{"formula": "Ga-Zn-O in the amorphous phase (Ga:Zn at. ratio 2:1)", "case": "Ga atom (bonded to 4 O at 1.81 to 1.87 Å) (the higher in coupling of 2 such), defect-free, quenched sample 7", "xc": "HSE06 on r2SCAN geometries", "remark": "such values missed their lab check; a learned potential made the glass", "quadrupole coupling C_Q of ⁷¹Ga [MHz]": 12.9}
{"formula": "amorphous multicomponent oxide with In, Ga and Zn cations in a mole ratio of 2:3:1", "case": "Ga atom (bonded to 5 O; 3.97 Å from the defect) at interstitial H (charge +1; as a hydroxyl; nearest metals Ga at 2.5 Å, Zn at 2.6 Å, Zn at 2.8 Å, In at 2.9 Å and In at 2.9 Å)", "xc": "DFT-r2SCAN", "remark": "such values missed their lab check; a learned potential made the glass; the sign means little, as η is near 1", "quadrupole coupling C_Q of ⁷¹Ga [MHz]": 17.7, "field-gradient asymmetry η": 0.91}
{"formula": "Ga-Zn-O in the amorphous phase (Ga:Zn at. ratio 1:1)", "case": "Ga atom (bonded to 5 O at 1.81 to 2.03 Å), defect-free, quenched sample 3", "xc": "HSE06 on r2SCAN geometries", "remark": "such values missed their lab check; a learned potential made the glass", "quadrupole coupling C_Q of ⁷¹Ga [MHz]": -18.6}
{"formula": "In-Ga-O in the amorphous phase (In:Ga at. ratio 1:5)", "case": "Ga atom (bonded to 5 O; 3.50 Å from the defect) at an O vacancy with two H 4.2 and 7.2 Å away (charge +2; as one H on metal and a hydroxyl; the missing O was bonded to 3 Ga; the metals nearest to the vacant site are Ga at 1.9 Å, Ga at 2.2 Å, Ga at 2.3 Å, Ga at 3.0 Å and Ga at 3.0 Å)", "xc": "HSE06 on r2SCAN geometries", "remark": "such values missed their lab check; a learned potential made the glass", "quadrupole coupling C_Q of ⁷¹Ga [MHz]": 16.5}
{"formula": "In-Ga-O in the amorphous phase (In:Ga at. ratio 1:1)", "case": "Ga atom (bonded to 4 O at 1.79 to 1.86 Å), defect-free, quenched sample 7", "xc": "HSE06 on r2SCAN geometries", "remark": "such values missed their lab check; a learned potential made the glass", "quadrupole coupling C_Q of ⁷¹Ga [MHz]": 19.4}
{"formula": "amorphous multicomponent oxide with In, Ga and Zn cations in a mole ratio of 1:2:1", "case": "Ga atom (bonded to 4 O at 1.82 to 1.88 Å) (the higher in coupling of 2 such), defect-free, quenched sample 8", "xc": "HSE06 on r2SCAN geometries", "remark": "such values missed their lab check; a learned potential made the glass", "quadrupole coupling C_Q of ⁷¹Ga [MHz]": 21.5}
{"formula": "glassy Ga2O3", "case": "Ga atom (neighbours O at 1.81, 1.84, 1.85 and 1.87 Å; nearest metal Ga at 3.02 Å; 3.94 Å from the defect) at an O vacancy (charge +2; the missing O was bonded to 3 Ga; nearest metals Ga at 2.4 Å, Ga at 2.5 Å, Ga at 2.7 Å, Ga at 3.1 Å and Ga at 3.7 Å)", "xc": "HSE06 on r2SCAN geometries", "remark": "such values missed their lab check; a learned potential made the glass; includes a lasting rearrangement of the glass", "quadrupole coupling C_Q of ⁷¹Ga [MHz]": 10.3, "field-gradient asymmetry η": 0.87}
{"formula": "Ga-Zn-O in the amorphous phase (Ga:Zn at. ratio 5:1)", "case": "Ga atom (bonded to 4 O; 2.64 Å from the defect) at an O vacancy (charge +2; the missing O was bonded to 3 Ga and 1 Zn; nearest metals Zn at 2.3 Å, Ga at 2.4 Å, Ga at 2.5 Å, Ga at 2.6 Å and Ga at 3.2 Å)", "xc": "HSE06 on r2SCAN geometries", "remark": "such values missed their lab check; a learned potential made the glass; includes a lasting rearrangement of the glass", "quadrupole coupling C_Q of ⁷¹Ga [MHz]": 27.1}
{"formula": "In-Ga-O in the amorphous phase (In:Ga at. ratio 1:2)", "case": "Ga atom (bonded to 4 O; 3.54 Å from the defect) at interstitial H (charge -1; as a hydroxyl; nearest metals Ga at 2.5 Å, Ga at 2.6 Å, In at 2.9 Å, In at 3.1 Å and Ga at 3.3 Å)", "xc": "LAK on r2SCAN geometries", "remark": "such values missed their lab check; a learned potential made the glass; it may ionize in a larger cell; metals trap two of the electrons, and in HSE06 such forms are almost never as stable as charge +1", "quadrupole coupling C_Q of ⁷¹Ga [MHz]": 14.2}
{"formula": "amorphous multicomponent oxide with In, Ga and Zn cations in a mole ratio of 1:4:1", "case": "Ga atom (bonded to 4 O; 3.36 Å from the defect) at an O vacancy (charge +2; the missing O was bonded to 3 Ga; nearest metals Ga at 1.7 Å, Ga at 2.3 Å, Ga at 2.3 Å, Ga at 3.4 Å and Ga at 3.6 Å)", "xc": "LAK on r2SCAN geometries", "remark": "such values missed their lab check; a learned potential made the glass", "quadrupole coupling C_Q of ⁷¹Ga [MHz]": -13.8}
{"formula": "amorphous multicomponent oxide with In, Ga and Zn cations in a mole ratio of 1:3:6", "case": "Ga atom (bonded to 4 O; 3.28 Å from the defect) at an O vacancy holding one H (charge +1; as H on metal; the missing O was bonded to 2 Ga and 2 Zn; nearest metals Zn at 1.8 Å, Ga at 1.9 Å, Ga at 2.4 Å, Zn at 2.4 Å and Ga at 3.5 Å)", "xc": "LAK on r2SCAN geometries", "remark": "such values missed their lab check; a learned potential made the glass", "quadrupole coupling C_Q of ⁷¹Ga [MHz]": -17.8}
{"formula": "amorphous In-Ga-Zn oxide (In:Ga:Zn = 3:2:1)", "case": "Ga atom (bonded to 5 O at 1.88 to 2.00 Å), defect-free, quenched sample 8", "xc": "DFT-r2SCAN", "remark": "such values missed their lab check; a learned potential made the glass", "quadrupole coupling C_Q of ⁷¹Ga [MHz]": 8.0, "field-gradient asymmetry η": 0.59}